{"formula": "CuGeAsSe", "sg": "R3m", "case": "neutral Cu-on-As antisite, 28-atom cell, from the pure elements", "xc": "optB86b-vdW", "remark": "doubtful: it includes the strain energy of another functional's geometry", "defect formation energy [eV]": 0.90}